reaction SiHClI2(g) → SiHI2(g) + Cl(g) by CCSD(T)//ωB97X-D3(BJ) (remark: not checked against measurements) -> 0 K bond dissociation energy 4.44 eV
gas-phase dissociation InCl2(dmae) → InCl(dmae) + Cl, dmae: 2-dimethylaminoethoxo by B2GP-PLYP-D3(BJ)//ωB97X-D3(BJ) (remark: not checked against measurements) -> 0 K bond dissociation energy 4.03 eV
gas-phase dissociation WF5(OtBu) → WF4(OtBu) + F by r²SCAN-D4//ωB97X-D3(BJ) (remark: not checked against measurements) -> 0 K bond dissociation energy 5.45 eV
reaction BF(NH3)(g) → B(NH3)(g) + F(g) by CCSD(T)//ωB97X-D3(BJ) (remark: not checked against measurements) -> 0 K bond dissociation energy 7.30 eV